DFT results

Crystal  System  Functional  Remark  ⁹¹Zr nuclear quadrupole coupling constant (NQCC) [MHz]
m-zirconia  substitutional cobalt on the zirconium site, charge +1, spin 2, about C1 symmetry, nucleus: Zr with 7 O at 2.04 to 2.28 Å, 3.15 Å from the atom with the most spin  r2SCAN on HSE06 geometries  not checked against measurements; a lower, rearranged state exists; the ground state is unsure  -27.0